Within a collision-limit estimate on CCSD(T)//PBE0-D3(BJ), the gas-phase reaction Ir(C5Me5)(C2H4)2 → Ir(C2H4)2 + C5Me5 (remark: not checked against measurements) is found to have a log10(k∞,max/s⁻¹) at 200 °C of -21.1, a log10(k∞,max/s⁻¹) at 300 °C of -13.8 and a log10(k∞,max/s⁻¹) at 400 °C of -8.6.
the gas-phase reaction Li(NH2) → Li + NH2 was studied in a collision-limit estimate on CCSD(T)//PBE0-D3(BJ) (remark: not checked against measurements), where its log10(k∞,max/s⁻¹) at 200 °C equals -17.6, its log10(k∞,max/s⁻¹) at 300 °C equals -11.8 and its log10(k∞,max/s⁻¹) at 400 °C equals -7.7.
the gas-phase reaction Mo(EtCp)(CO)2(NO) → Mo(EtCp)(CO)(NO) + CO was studied in a collision-limit estimate on ωB97M-V//PBE0-D3(BJ) (remark: not checked against measurements), where its log10(k∞,max/s⁻¹) at 200 °C equals -3.9, its log10(k∞,max/s⁻¹) at 300 °C equals -0.1 and its log10(k∞,max/s⁻¹) at 400 °C equals 2.6.
Within a collision-limit estimate on ωB97M-V//PBE0-D3(BJ), the gas-phase reaction [Ge(OtBu)2]2 → 2 Ge(OtBu)2 (remark: not checked against measurements) is found to have a log10(k∞,max/s⁻¹) at 200 °C of 9.0, a log10(k∞,max/s⁻¹) at 300 °C of 11.1 and a log10(k∞,max/s⁻¹) at 400 °C of 12.5.